Calculated properties

We ran PBEsol on the point defect $\mathrm{Cu_{i}}^{0}$ in In$_{7}$PAs$_{6}$ (R3, rhombohedral) (28-atom supercell, elemental reference states) (remark: doubtful: the cell, or its vacuum, may be too small for this result) and found that its defect formation enthalpy ΔH$_{f}$ is 1.51 eV.
We ran MACE-MPA-0 (machine-learned potential) on the point defect $\mathrm{Cu_{i}}^{0}$ in Si$_{2}$P$_{2}$O (Cmc2$_{1}$, orthorhombic) (30-atom supercell, elemental reference states) and found that its defect formation enthalpy ΔH$_{f}$ is 0.26 eV.
When the point defect $\mathrm{V_{Ge}}^{0}$ in WGeSi (I4mm, tetragonal) (in-plane strain: -1% biaxial, plane: (001), cell size: 27 atoms, μ$_{i}$ = μ$_{i}$(pure element)) is calculated with PBE, the defect formation enthalpy ΔH$_{f}$ is 1.58 eV.
We ran r²SCAN on the point defect $\mathrm{V_{Nb}}^{0}$ (site 1 of 4) in ordered Ta$_{0.125}$Nb$_{0.875}$N (Fmm2, orthorhombic) (32-atom supercell, elemental reference states) and found that its defect formation enthalpy ΔH$_{f}$ is 3.86 eV.